First-principles data

Th₄CuAl₇ (R3̄m); r2SCAN; formation enthalpy: -0.4 eV per atom
ScPdAu₂ (I4/mmm); r2SCAN; magnetic moment: 0.0 μB/atom
H in Mo with 10 ppm Sc at 250 °C and +0.8 GPa; PBE with harmonic transition-state theory and trapping (remark: positive pressure is hydrostatic tension); log10 of the apparent diffusivity in m²/s: -8.219; log₁₀[Φ/(mol m⁻¹ s⁻¹ Pa^(−1/2))]: -14.27
MgZnO2 (I41/amd); r²SCAN+rVV10; magnetic moment: 0.0 μB/atom
Li₂Ce₄N₄S₃ (R3̄m); r²SCAN+rVV10; mean atomic volume: 17 Å³ per atom
BaMg₂Si₂ (I4/mmm), (112) face; PBE; specific surface energy: 0.7 J m⁻²
Si: the Si(001) surface with 1 As, 1 Si and 2 H added, structure a8ff56; r2SCAN; E_rel (start = 0): -0.79 eV
Hf site in silica chabazite with 0 Ge atoms; the DFT code (rVV10); H₂O binding energy: 87.2 kJ mol⁻¹; ρ: 1.75 g/cm3; largest free sphere diameter: 3.5 angstrom